Simulation summary

Q: What does DFT (LDA) give for a (100)-cut slab of BaRuIrAs2 (thickness of about 8 Å, with substitution of the outermost Ru by Co)?
A: The theoretical energy band gap is 0.00 eV.